monoclinic ZrO$_{2}$ (space group No. 14), (Y$_\text{Zr}$ + La$_\text{Zr}$) complex, charge -1, spin 1/2, about C1 symmetry, nucleus: Zr with 7 O at 2.02 to 2.37 Å, 2.08 Å from the atom with the most spin by r2SCAN on HSE06 geometries (remark: this charge is never the stable one; the isotropic part lacks core polarization; in a test radical the isotropic part was over 25% off the all-electron value) -> ⁹¹Zr anisotropic hyperfine coupling constant b (A∥ = a + 2b) -1.15 MHz